Formula, Symmetry, Method, Remark, Direction-averaged hole mass mh (harmonic mean) [m0]
Cl8ScV, P2, DFT-PBE, doubtful, 1.996